Within optB88-vdW//rev-vdW-DF2, H2* → 2 H* on aluminum-terminated Al3Ti(110) precovered with 11.4 chlorine atoms per square nanometre (1.4 nm² cell) (remark: not checked against measurements; the surface itself rearranges; an adsorbed state may be short-lived; the layer rearranges into a lower form than its reference; the layer has a lower arrangement that the search missed; may include a further rebuilding of the surface) is found to have a surface reaction energy ΔE, each adsorbate in its own cell of -0.50 eV. The reaction AlMe3 → AlMe2* + Me* (dissociative adsorption) on clean Co(0001) (0.84 nm² cell) was studied in RPBE//r²SCAN+rVV10 (remark: not checked against measurements), where its ΔE_rxn from the separated reactants to the product, at the most favourable site found equals -0.42 eV.